Calculated properties

When the (100) surface of Ti8Si (I4/mmm) (8.6 Å film) is calculated with N12, the work function is 3.28 eV. When a neutral Nb vacancy in a sheet of Sn2NbS6 (supercell size: 36 atoms) is calculated with HSE06, the work function is 6.91 eV. We ran HISS on a (1 0 0) slab of ZnAu2MgBa (I-4m2) (4.3 Å slab) (remark: doubtful) and found that its work function is 2.81 eV. When a 2D sheet of Ti2Hf3Se8Te2 (Cm) (layer count 1) is calculated with rev-vdW-DF2 (remark: doubtful), the work function is 5.26 eV. When a slab model of the (100) surface of CuWTi (~8 Å thick, indexed on the ordered crystal's axes, outermost Cu replaced by Ni) is calculated with PBEsol, the work function is 3.93 eV. We ran rVV10 on a sheet of TaCoTe5 (Cmcm) (2 layers) and found that its work function is 5.02 eV. We ran PBEsol on a (1 0 0) slab of TiZrSi (P4/nmm) (5.6 Å slab) and found that its work function is 3.80 eV. We ran r2SCAN+SOC on a (1 1 0) slab of ZnRhHfSc (P4mm) (6.9 Å slab) and found that its work function is 4.00 eV.